Computed values

compound, symmetry, system, theory, remark, result
CaSn2Sb (calcium tin antimonide), No. 123, -1.5% biaxial strain in the (001) plane, r2SCAN+D3(BJ), doubtful, mean Fermi velocity 7.830 10⁵ m/s; energy relative to the unstrained cell 3.771 meV/atom
Sr-Ca-Al compound Sr2CaAl, No. 99, -, vdW-DF, doubtful, mean Fermi velocity 3.030 10⁵ m/s
BaPd2Ge, R-3m, -, BEEF-vdW, doubtful, mean Fermi velocity 5.309 10⁵ m/s
RuPtGa2, Fm-3m, -, LDA, doubtful, mean Fermi velocity 4.490 10⁵ m/s
VTaP2 (vanadium tantalum phosphide), No. 164, on the lattice of VWP2, PBEsol, doubtful, mean Fermi velocity 2.742 10⁵ m/s; Drude plasma energy (along c) 3.324 eV
Mg-Pt-Cu compound Mg2PtCu, No. 65, on the lattice of Mg2PtPd, TM, doubtful, mean Fermi velocity 8.244 10⁵ m/s
Ti-Cu compound Ti3Cu, No. 123, -, r2SCAN, doubtful, mean Fermi velocity 2.147 10⁵ m/s
Hf-Zn-In compound HfZnIn2, No. 123, -, r2SCAN, doubtful, mean Fermi velocity 8.067 10⁵ m/s
Zr-Ga compound ZrGa2, No. 191, -, HSE06, doubtful, mean Fermi velocity 5.600 10⁵ m/s
BaCu, R-3m, -, rev-vdW-DF2, doubtful, mean Fermi velocity 3.520 10⁵ m/s
Mo-Al-Cu compound MoAl2Cu, No. 123, -, MS-B86bl, doubtful, mean Fermi velocity 5.438 10⁵ m/s
LuLaO2 (lutetium lanthanum oxide), No. 166, -, PBEsol, doubtful, mean Fermi velocity 4.670 10⁵ m/s
Rh-In compound RhIn2, No. 123, -, PBEsol, -, mean Fermi velocity 7.233 10⁵ m/s; shear modulus (Hill average) 48.12 GPa; Young's modulus (Hill average) 126.1 GPa; Drude plasma energy (mean over directions) 6.083 eV; Drude plasma energy (in the basal plane) 6.665 eV; Drude plasma energy (along c) 4.708 eV
InSnSb2 (indium tin antimonide), No. 65, on the lattice of AuSnSb2, HSE06, doubtful, mean Fermi velocity 9.411 10⁵ m/s
YZrInGa, P4mm, on the lattice of ScZrInGa, TPSS, doubtful, mean Fermi velocity 3.014 10⁵ m/s
Ti-Nb-Ga compound TiNb2Ga, No. 123, -, r2SCAN, doubtful, mean Fermi velocity 2.816 10⁵ m/s
ordered Zn0.75Cd0.25, No. 221, -, MS-B86bl, doubtful, mean Fermi velocity 13.28 10⁵ m/s
La-Cu compound LaCu, No. 166, on the lattice of SrCu, rSCAN, doubtful, mean Fermi velocity 2.649 10⁵ m/s
ordered Si0.75Sn0.25, No. 221, -, LDA (VWN), -, mean Fermi velocity 10.33 10⁵ m/s
Ag3Si (silver silicide), No. 65, -, BEEF-vdW, doubtful, mean Fermi velocity 9.163 10⁵ m/s
Hf2ZnN, R-3m, -1.2% biaxial strain in the (0001) plane, r2SCAN+D3(BJ)-ATM, doubtful, mean Fermi velocity 4.952 10⁵ m/s
L12 Pt3Ti, No. 221, -, rSCAN, -, mean Fermi velocity 2.657 10⁵ m/s
rock-salt zinc telluride, -, -, HSE06, doubtful, mean Fermi velocity 6.386 10⁵ m/s
alpha-nickel monosulfide, No. 194, -, BLYP, doubtful, mean Fermi velocity 3.175 10⁵ m/s